Q: What does HSE06 give for Sc2B (R-3m) (on the lattice of Y2B)?
A: The average DOS within approximately ±0.2 eV of the Fermi level is 0.768 states/eV per atom and the ⟨vF⟩ is 2.702 10⁵ m/s.